Calculated properties

When D022 NbAl$_3$ (space group I4/mmm, no. 139) is calculated with HSE06 hybrid DFT, the DOS within ~0.4 eV of E$_F$ is 0.107 states/eV per atom.
We ran HSE06 hybrid DFT on cubic NiBiSe (space group P2$_1$3, no. 198) and found that its DOS within ~0.4 eV of E$_F$ is 0.384 states/eV per atom.
We ran DFT (PBEsol) on neutral hydrogen at an interstitial site in hexagonal Mn$_5$BGe$_3$ (space group P6$_3$/mcm, no. 193) (cell size N$_{atoms}$ = 36) and found that its DOS within ~0.4 eV of E$_F$ is 0.726 states/eV per atom, its spin polarization near E$_F$ is -14.84 %, its total spin moment per cell is 40.76 μ_B and its largest atomic spin magnetic moment is 2.154 μ_B.
When a boron atom occupying an arsenic lattice site in cubic Cu$_3$AsS$_4$ (space group P$\bar{4}$3m, no. 215) (1-in-4 replacement) is calculated with r2SCAN+SOC, the DOS within ~0.4 eV of E$_F$ is 0.447 states/eV per atom.
When a neutral Sc vacancy (8-fold site) in Sc3Si5 (space group P1) (32-atom cell) is calculated with DFT (PBEsol), the DOS within ~0.4 eV of E$_F$ is 0.364 states/eV per atom.
We ran GFN1-xTB (tight binding) on a copper atom occupying a cobalt lattice site in hexagonal CoNb$_3$S$_6$ (space group P6$_3$22, no. 182) (1-in-4 replacement) and found that its DOS within ~0.4 eV of E$_F$ is 0.979 states/eV per atom.
We ran HSE06 hybrid DFT on Ag substituting for Mg (4-fold site) in Mg9Si5 (space group P63/m) (1 in 18) and found that its DOS within ~0.4 eV of E$_F$ is 0.182 states/eV per atom.
We ran r2SCAN meta-GGA on a neutral Mg-on-Pd antisite (8-fold site) in Mg2Pd4In3 (space group P-3m1) (36-atom cell) and found that its DOS within ~0.4 eV of E$_F$ is 0.317 states/eV per atom.
We ran optPBE-vdW on tetragonal Zr$_4$TaN$_4$ (space group I4/m, no. 87) and found that its DOS within ~0.4 eV of E$_F$ is 0.333 states/eV per atom.
We ran SOGGA on rhombohedral LaPu$_2$B$_6$C$_3$ (space group R$\bar{3}$m, no. 166) (remark: not the ground state) and found that its DOS within ~0.4 eV of E$_F$ is 0.940 states/eV per atom, its spin polarization near E$_F$ is 70.33 %, its largest atomic spin magnetic moment is 4.577 μ_B and its ΔE$_{mix}$ vs. R$\bar{3}$m PuB$_2$C and R$\bar{3}$m LaB$_2$C is -4.268 meV/atom.
When a neutral Ga interstitial in ZrGaSe (space group P4/nmm) (24-atom cell) is calculated with DFT-LDA, the DOS within ~0.4 eV of E$_F$ is 0.290 states/eV per atom.
When a lead atom occupying a palladium lattice site in monoclinic Ba$_6$PdN (space group C2/m, no. 12) (Pb doping level: 25%) is calculated with r2SCAN meta-GGA, the DOS within ~0.4 eV of E$_F$ is 0.974 states/eV per atom.
When a copper atom occupying a silver lattice site (site 1 of 3) in monoclinic Pd$_2$Ag$_5$ (space group C2/m, no. 12) (1-in-20 replacement) is calculated with r2SCAN+rVV10+SOC, the DOS within ~0.4 eV of E$_F$ is 0.268 states/eV per atom.
We ran HSEsol on Sc2Mo2Cr7Co (space group P21) (middle pair) and found that its DOS within ~0.4 eV of E$_F$ is 0.608 states/eV per atom.
When an iridium atom occupying a tantalum lattice site in D022 TaPd$_3$ (1-in-9 replacement) is calculated with DFT (PBEsol), the DOS within ~0.4 eV of E$_F$ is 0.461 states/eV per atom.
We ran r2SCAN meta-GGA on a neutral tellurium vacancy defect (site 1 of 3) in rhombohedral Sn$_4$BiTe$_5$ (space group R$\bar{3}$m, no. 166) (cell size N$_{atoms}$ = 30) and found that its DOS within ~0.4 eV of E$_F$ is 0.260 states/eV per atom.